DFT results

Within r²SCAN+rVV10, the band of the Si-C stretch of CH3 bonded to Si (mixed with the motion of the slab's own bonds; 4 modes per cell) on amorphous SiO2 with 4.1 Si-CH3 per nm² (1.5 nm² cell) (remark: one small patch, and a learned potential made the glass; less sure, as it couples to atoms that were held) is found to have a share of the named motion in the band of 69 %.